Nb5TaC3 [R3, rhombohedral], titanium dopant on a tantalum site, sublattice concentration 1/4 by r2SCAN+SOC -> DOS within ~0.4 eV of EF 0.415 states/eV per atom
Ir3CrLa2P4 [P-4m2, tetragonal], neutral chromium on the phosphorus site (site 1 of 3), supercell of 30 atoms by r2SCAN meta-GGA (remark: not the ground state) -> DOS within ~0.4 eV of EF 0.415 states/eV per atom, spin polarisation in the vicinity of the Fermi level 7.27 %, total spin moment per cell 10.76 μB, largest on-site spin moment 3.004 μB
Mg2TiRh4In [P4/mmm], Si substituting for In, 1 in 4 by HSE06 hybrid DFT -> DOS within ~0.4 eV of EF 0.185 states/eV per atom
GaAuSc [P-6m2, hexagonal], neutral gold on the scandium site (site 2 of 2), supercell of 36 atoms by rev-vdW-DF2 -> DOS within ~0.4 eV of EF 0.506 states/eV per atom
La6CoZn2 [P-62m] by HSE06 hybrid DFT -> DOS within ~0.4 eV of EF 0.977 states/eV per atom
TaHf3N4 [Pmm2, orthorhombic], titanium dopant on a hafnium site (site 2 of 3), sublattice concentration 1/12 by HSE06 hybrid DFT -> DOS within ~0.4 eV of EF 0.270 states/eV per atom
Pt2IrY3Mg3 [P31m, trigonal] by optB88-vdW -> DOS within ~0.4 eV of EF 0.673 states/eV per atom
L12 Cu3Pd [Pm-3m, cubic], lithium dopant on a copper site, 8.33% Li doping by HSE06 hybrid DFT -> DOS within ~0.4 eV of EF 0.217 states/eV per atom
CuCo4Ru2 [P3m1, trigonal], silver dopant on a ruthenium site (site 2 of 4), 25% Ag doping by WC -> DOS within ~0.4 eV of EF 1.051 states/eV per atom, spin polarisation in the vicinity of the Fermi level -27.70 %, total spin moment per cell 12.25 μB, largest on-site spin moment 1.738 μB
hcp elemental cadmium, neutral interstitial hydrogen, supercell of 36 atoms by DFT (PBEsol) (remark: doubtful: it relaxed to a cell whose proportions differ from the given one's by over 8%) -> DOS within ~0.4 eV of EF 0.352 states/eV per atom
Ag2Zn5Al [I4/mmm], neutral Ag vacancy, 32-atom cell by HSE12s -> DOS within ~0.4 eV of EF 0.253 states/eV per atom
HfTi4NbN6 [P4/mmm], Zr substituting for Ti (site 2 of 2), 1 in 16 by MS-PBEl -> DOS within ~0.4 eV of EF 0.397 states/eV per atom
CuZrGe2 [P4/nmm, tetragonal], silver dopant on a copper site, sublattice concentration 1/8 by DFT (PBEsol) -> DOS within ~0.4 eV of EF 0.388 states/eV per atom
rock-salt hafnium(III) nitride [Fm-3m, cubic], platinum dopant on a hafnium site, sublattice concentration 1/16 by HSE06 hybrid DFT -> DOS within ~0.4 eV of EF 0.240 states/eV per atom
Hf2TaS4Se2 [P3m1] by OFR2 -> DOS within ~0.4 eV of EF 0.272 states/eV per atom
AgIrRu6 [P4/mmm, tetragonal], neutral interstitial oxygen, supercell of 32 atoms by r2SCAN meta-GGA -> DOS within ~0.4 eV of EF 1.056 states/eV per atom
Pt3V [Pm-3m, cubic] by r2SCAN meta-GGA -> DOS within ~0.4 eV of EF 0.873 states/eV per atom, spin polarisation in the vicinity of the Fermi level 55.04 %, largest on-site spin moment 1.759 μB, M_orb for the most magnetic atomic species 0.018 μB; vs experiment: Pt3V (phase not stated): ordered moment = 1 μB (for V, 1.7 K, atomically ordered)
Al2Cu2Ag [P4/mbm, tetragonal] by r2SCAN+D4 -> DOS within ~0.4 eV of EF 0.234 states/eV per atom
InPdRhY [F-43m, cubic], neutral indium on the rhodium site, supercell of 32 atoms by N12 -> DOS within ~0.4 eV of EF 0.570 states/eV per atom
Ga3Pt4Y2Si [C222, orthorhombic] by r2SCAN+SOC -> DOS within ~0.4 eV of EF 0.397 states/eV per atom
Al8NiSc2 [P4/mmm, tetragonal], lutetium dopant on a scandium site, sublattice concentration 1/8 by r2SCAN+SOC -> DOS within ~0.4 eV of EF 0.301 states/eV per atom
Ba2Cu3BiO6 [P4/mmm] by TM -> DOS within ~0.4 eV of EF 0.457 states/eV per atom
La5As4Bi [I4/mmm, tetragonal], neutral lanthanum vacancy defect (next to 5 As and 1 Bi), supercell of 30 atoms by DFT (PBEsol) -> DOS within ~0.4 eV of EF 0.258 states/eV per atom
ZrPd4Al3 [R-3m] by DFT (PBEsol) -> DOS within ~0.4 eV of EF 0.541 states/eV per atom